Simulation summary

Within optB86b-vdW, Ba₅Pb₂Te₄ (space group R-3m) is found to have a volume of 41.0 Å³ per atom.
Within DFT-r2SCAN, CaNi₅N₄ (space group P4/m) is found to have a volume of 11.8 Å³ per atom.
Ga₂SiO₃ (space group P2₁) was studied in DFT-r2SCAN, where its volume equals 14.4 Å³ per atom.
Within r²SCAN+U, LaV₃O₆ (space group C2/m) is found to have a volume of 11.9 Å³ per atom.